DFT results

| formula | symmetry | case | theory | result |
|---|---|---|---|---|
| ScHfNi | - | (001) slab, about 8 Å thick (on the ordered crystal's own axes), with Si for the outermost Sc | PBEsol | average nearest-neighbor distance 2.421 angstrom; thickness between the outermost atoms 5.455 angstrom; substituent–host nearest-neighbor distance in the film 2.315 angstrom |
| Cs3RbNa2As2 | P3m1 | (11-20) surface, 10.8 Å film | HSE06 | electron affinity (EA) 1.99 eV |